AlCl adsorbed on Al/Rh-terminated RhAl(110) precovered with 7.9 P per nm², 1.01 nm² cell by rev-vdW-DF2 (remark: the surface itself rearranges; the layer rearranges into a lower form than its reference; the search may have missed a lower arrangement of the layer) => net Bader charge on the adsorbate 1.25 e, work function change on adsorption 0.30 eV, highest harmonic wavenumber of the adsorbate 494 cm-1
wurtzite Al0.67Sc0.33N(0001) sandwiched between short-circuited Ru(0001) electrodes, 8 cation planes thick, ordered alloy with zigzag chains of the rarer cation, hcp Ru strained to fit the film, abrupt single-domain model, with 1 N added for each outermost cation at its top interface by PBEsol on r2SCAN+rVV10 geometries (remark: not checked against measurements) => difference between the polarities in the two interfaces' mean electron barrier (polarized up minus down) -0.23 eV, energy difference between the polarities (polarized up minus down) -2.53 J/m²
O_i in a-In-Ga-O (In:Ga = 2:1), mean over sites, Fermi level at the conduction band minimum, against ½O2 by HSE06 (relaxed in HSE06) (remark: a learned potential made the glass; not checked against measurements, and a related check on crystals missed) => formation energy (charge -2) -0.70 eV
gaseous Fe(CO)4(PMe3), name: tetracarbonyl(trimethylphosphine)iron by r2SCAN-D4//ωB97X-D3(BJ) (remark: not checked against measurements; the double hybrid and the other functionals disagree) => vertical ionization energy 7.72 eV, adiabatic ionization energy 7.12 eV, adiabatic electron affinity (the anion is in loosely held pieces) 0.53 eV
amorphous Si3N4 with 4.3 NH2 and 4.3 NH per nm², etch step (*N)2(*NH)Si(OH) + H2O(g) → (*N)2Si(OH)2···*NH2 (H2O adding across the Si-N back bond (to *NH)), at the Si that starts bonded to O at 1.64, N at 1.71, N at 1.79 and N at 1.86 Å, 1.16 nm² cell by rev-vdW-DF2//r2SCAN+rVV10 (remark: r2SCAN+rVV10 missed its lab check on barriers; its edge-sharing tetrahedra may be unusually reactive; one patch of a glass that a learned potential made; one site of one small amorphous model; other bonds change too; the surface is metastable, as it has a lower form) => activation barrier (from the adsorbed state) 1.97 eV, transition-state energy (relative to the separated reactants) 1.29 eV, reverse barrier 2.28 eV
bare tetragonal SrTiO3(001), TiO2-ended, ordered monolayer of C6H6O (R-OH → RO* + H*, R = phenyl, H* on a surface anion), packing density 2.2 molecules/nm², 2 per supercell by rev-vdW-DF2 (remark: this kind of calculation missed its lab check) => monolayer thickness (from the uncoated surface's top atom to the molecules', not counting H) 3.7 Å
O diffusion into the Co/Si-terminated CoSi(100) surface, O overlayer of areal density 5.1 nm⁻² (4 atoms per cell), most weakly held atom penetrating from its optimal site on the surface to its optimal site no more than 2.15 Å beneath it, remainder left adsorbed by BEEF-vdW + harmonic transition-state theory on rescaled rev-vdW-DF2 geometries and vibrations (remark: not checked against measurements; rough, as the saddle is mainly a motion of other atoms; the saddle leads to a state with another adatom moved) => log10 of the rate constant in s⁻¹ (200 °C) -7.2, log10 of the rate constant in s⁻¹ (300 °C) -3.7, log10 of the rate constant in s⁻¹ (400 °C) -1.3
P63mc ZnO containing 1.2×10²¹ cm⁻³ of Mn_Zn substitutional defects (2.78% of Zn sites), periodic charge-neutral doping, pristine r2SCAN lattice constants, SOC not included by LAK on r2SCAN geometries (remark: not checked against measurements) => shift on doping of the lowest level into which the valence band edge splits (majority spin) -0.077 eV, spectral weight of the lowest level into which the valence band edge splits (majority spin) 81 %, shift on doping of the second-lowest level into which the valence band edge splits (majority spin) 0.891 eV, spectral weight of the second-lowest level into which the valence band edge splits (majority spin) 15 %
AlH(CH3)2* → Al(CH3)2* + H* over Al-terminated Al3Ti(110) in the presence of 8.6 CH3 per nm², in-plane cell area 1.4 nm² by optB88-vdW//rev-vdW-DF2 (remark: this method puts whole depositions too far uphill; an adsorbed state may be short-lived; the layer rearranges into a lower form than its reference; the surface itself rearranges; the layer has a lower arrangement that the search missed; the layer is metastable) => reaction energy (each species adsorbed separately) 1.95 eV
wurtzite ZnO (P63mc), Na on Zn's site next to Na on Zn's site, charge -1, spin 1/2, about Cs symmetry, nucleus: Na with 4 O at 2.14 to 2.27 Å, part of the defect, 2.27 Å from the atom with the most spin by DD-PBE0 on HSE06 geometries (remark: the isotropic part lacks core polarization) => isotropic ²³Na hyperfine coupling a -5.41 MHz, axial ²³Na hyperfine coupling b (A∥ = a + 2b) 4.12 MHz
Ru(EtCp)2 adsorbed on chlorinated rutile TiO2(110), with 2.6 terminal Cl and 2.6 bridging Cl per nm², non-dissociative adsorption, θ = 0.87 nm⁻² by HSE06-D3//r2SCAN+rVV10 (remark: not checked against measurements; its spin isn't that in which it was relaxed; the program warned about an electronic state; the gap nearly closes, so it's sensitive to the cell and method; depends on the slab's thickness) => adsorption energy (negative if bound) -1.19 eV
clean Si(111)(2×2), adatom–rest-atom model, Cl atom (bonded to Si of the surface) of reacted SiMe3Cl (split into C3H9Si (on Si) and Cl (on Si)), θ = 0.65 nm⁻² by r2SCAN+rVV10 (remark: the real surface's full reconstruction is left out; other products may be lower) => bond length Cl-Si (to the surface) 2.08 Å, height above the adsorbate-free surface's top heavy atom 2.3 Å
layered hexagonal (held flat) ZnO with Ca on 25% of the cation sites, clamped to the wurtzite phase's (0001) plane at +3% biaxial strain, one quasi-random Zn36Ca12O48 cell by r2SCAN (remark: not checked against measurements) => lattice constant a 3.480 Å, lattice constant c 4.687 Å
Co2Si (#62), randomly distributed Si vacancies, 9% of Si sites or 3.1 defects per 100 total sites, initial magnetic moments parallel by r2SCAN on PBEsol geometries (remark: any ferromagnetism of this host is weak, and may not be real; this functional tends to overestimate metals' moments) => mean size of an atom's magnetic moment 0.67 μB, largest size of an atom's magnetic moment 1.76 μB
initial complex formed between SiHCl3 and GeH2 in the gas phase en route to the insertion product GeH3SiCl3, 2S+1 = 1 by PW6B95-D3(BJ)//ωB97X-D3(BJ) (remark: not checked against measurements) => enthalpy at 298 K relative to the separated reactants -31.5 kJ/mol
monoclinic β-Ga2O3 (C2/m) with 1.67% of the Ga atoms replaced by La (6.3×10²⁰ cm⁻³), r2SCAN cell dimensions of the dopant-free crystal, periodic neutral dopants on 6-coordinate sites with O ligands, spin-orbit effects excluded by LAK on r2SCAN geometries (remark: not checked against measurements) => theoretical mean energy of the impurity band in the gap (above the valence band edge) 0.08 eV, theoretical bottom of the impurity band in the gap (above the valence band edge) 0.07 eV, theoretical top of the impurity band in the gap (above the valence band edge) 0.10 eV, filling of the impurity band in the gap 100 %, share on La of the impurity band in the gap 6 %, share on La's neighbors of the impurity band in the gap 45 %
amorphous InZnO_x (In/Zn = 2/1), O atom (bonded to 3 In at 2.04 to 2.09 Å) (the higher in coupling of 2 such), defect-free, melt-quenched sample 3 by HSE06 on r2SCAN geometries (remark: such values missed their lab check; a learned potential made the glass) => quadrupole coupling C_Q of ¹⁷O 6.56 MHz
amorphous mixed oxide of indium, gallium and zinc in the atomic proportions 1:4:1, O atom (of a hydroxyl; neighbours Zn at 2.01 Å (which has 4 O), Ga at 2.01 Å (5 O); H at 0.966 Å; 0.97 Å from the defect) at interstitial H (charge +1; as a hydroxyl; nearest metals Ga at 2.4 Å, Ga at 2.4 Å, Zn at 2.4 Å, Ga at 2.8 Å and Zn at 3.1 Å) by HSE06 ΔSCF on r2SCAN geometries (remark: a learned potential made the glass; without the cell's charged background, about 0.2 eV higher per unit of positive charge) => core-level O 1s binding-energy shift (relative to its element's mean in the defect-free film) 1.61 eV
a free-standing (10-10) film of 12 cation layers cut from α (corundum, R-3c) Al2O3, indexed on a 4.8 × 4.8 × 13.0 Å cell, with 2 × (3 O replaced by 2 N) on each face per 62 Å² cell by r2SCAN+rVV10 (remark: not checked against measurements) => mean bond length in cation layer 1 (counted from the surface, mean of both faces) 1.779 Å, mean bond length in cation layer 2 (counted from the surface, mean of both faces) 1.854 Å, mean bond length in cation layer 3 (counted from the surface, mean of both faces) 1.906 Å, mean bond length in cation layer 4 (counted from the surface, mean of both faces) 1.890 Å, mean bond length in cation layer 5 (counted from the surface, mean of both faces) 1.901 Å, mean bond length in cation layer 6 (counted from the surface, mean of both faces) 1.899 Å
bare Ru(0001) slab, Si atom (bonded to C and 3 Cl) of intact adsorbed SiMeCl3, θ = 0.99 nm⁻² by r2SCAN on r2SCAN+rVV10 geometries (remark: at best metastable, as a reacted form is lower) => Bader charge of Si (ground state) 2.82 e, Bader charge of Si (with the core hole, counting its charge) 1.86 e, adsorbate's gain of Bader electrons with the core hole (which overstates the charge transfer) 0.75
amorphous GaZnO_x (Ga/Zn = 5/1), O atom (bonded to 3 Ga at 1.81 to 2.14 Å), defect-free, melt-quenched sample 7 by HSE06 on r2SCAN geometries (remark: such values missed their lab check; a learned potential made the glass) => quadrupole coupling C_Q of ¹⁷O 3.62 MHz
wurtzite GaN (#186), pair made of Ga-site In and Ga-site B, in the q = 0 charge state by r2SCAN => Bader charge of N (one atom 3.5 Å from the defect's centre) -1.60 e, Bader charge of N (mean over 2 atoms 3.6 Å from the defect's centre) -1.62 e, Bader charge of N (one atom 4.0 Å from the defect's centre) -1.61 e, Bader charge of Ga (mean over 4 atoms 4.1 Å from the defect's centre) 1.60 e, Bader charge of Ga (one atom 4.7 Å from the defect's centre) 1.60 e
near-interface Mg_Ga in an a-Al2O3/a-InGa3Zn2O8 stack, within a-InGa3Zn2O8, 0.3 Å beyond interface 1, first shell of 4 O by r2SCAN (remark: one site in one model; the glass itself may hold the carrier; the same calculation in HSE06 missed its lab check) => transition level above valence band of amorphous InGa3Zn2O8 (0/-1) 0.30 eV
product-side complex on the gas-phase silylation pathway from RhCl3 + SiH2Cl2 to Rh(SiHCl2)Cl2 + HCl, 2S+1 = 1 by PW6B95-D3(BJ)//ωB97X-D3(BJ) (remark: not checked against measurements; a ground state's spin is unsure) => enthalpy at 298 K relative to the separated reactants -161.5 kJ/mol